- orthorhombic Zn8N4HF3 in C222: LDA (remark: doubtful: it includes the strain energy of another functional's geometry) alloy formation enthalpy from the I41/amd parent compounds Zn2NF and Zn2NH -6.091 meV atom⁻¹